DFT results

[r2SCAN+D3(BJ)+SOC] (110)-oriented MoRh2Al surface (P4/mmm), film thickness 6.0 Å: density of states within about 0.2 eV of the Fermi level = 0.823 states/eV per atom
[DFT (PBEsol)] (100)-oriented ordered Hf0.4Zr0.6C surface (C2/m), film thickness 14.2 Å: density of states within about 0.2 eV of the Fermi level = 0.378 states/eV per atom
[rVV10] TiMnS4 (P2/m), freestanding sheet, number of layers: 2: density of states within about 0.2 eV of the Fermi level = 0.198 states/eV per atom, spin polarisation near the Fermi level = -44.35 %, largest spin moment on one atom = 2.713 μB
[DFT-LDA] (100)-oriented Hf2PdGe2 surface (P4/mbm), film thickness 13.1 Å: density of states within about 0.2 eV of the Fermi level = 0.572 states/eV per atom
[DFT (PBEsol)] Nb2Co3Zn2 (R-3m), (0001) surface, 19.0 Å film: density of states within about 0.2 eV of the Fermi level = 0.539 states/eV per atom, spin polarisation near the Fermi level = 18.22 %, largest spin moment on one atom = 0.848 μB
[SG4] (101)-oriented Zr4CoPd surface (P4/mcc), film thickness 8.2 Å: density of states within about 0.2 eV of the Fermi level = 1.169 states/eV per atom
[r2SCAN+SOC] Ag2CuIn4 (C2/m), (110) surface, 8.1 Å film: density of states within about 0.2 eV of the Fermi level = 0.468 states/eV per atom
[r2SCAN+rVV10] (110)-oriented MgSc5Ni4 surface (P4/mmm), film thickness 8.9 Å: density of states within about 0.2 eV of the Fermi level = 0.703 states/eV per atom
[MS1] (001)-oriented Au2Ag3 surface (C2/m), film thickness 4.5 Å: density of states within about 0.2 eV of the Fermi level = 0.227 states/eV per atom
[MS-PBEl] (001)-oriented YbAuIn2 surface (Cmcm), film thickness 11.3 Å (remark: doubtful): density of states within about 0.2 eV of the Fermi level = 0.567 states/eV per atom
[HSE06 hybrid DFT] (010)-oriented Hf3WC4 surface (C2/m), film thickness 6.4 Å: density of states within about 0.2 eV of the Fermi level = 0.282 states/eV per atom
[HSE06 hybrid DFT] WIr, (110)-oriented film, thickness ≈ 8 Å: density of states within about 0.2 eV of the Fermi level = 0.585 states/eV per atom
[r2SCAN+D3(BJ)] (100)-oriented Mg6AuGa surface (I4/mmm), film thickness 9.8 Å: density of states within about 0.2 eV of the Fermi level = 0.339 states/eV per atom
[r2SCAN meta-GGA] Pd2AgZn6 (P-62m): density of states within about 0.2 eV of the Fermi level = 0.277 states/eV per atom
[HSE06 hybrid DFT] (110)-oriented Ti2W surface (I4/mmm), film thickness 9.0 Å: density of states within about 0.2 eV of the Fermi level = 0.792 states/eV per atom
[DFT-LDA] Ti2MoNi (P4/mmm), (110) surface, 4.4 Å film: density of states within about 0.2 eV of the Fermi level = 1.205 states/eV per atom